formula; symmetry; theory; remark; enthalpy of mixing ΔH_mix from the Ibam end members SiO2 and SnO2 [meV per atom]
monoclinic Sn5SiO12; Cm, No. 8; optB86b-vdW; doubtful: it includes the strain energy of another functional's geometry; 49.78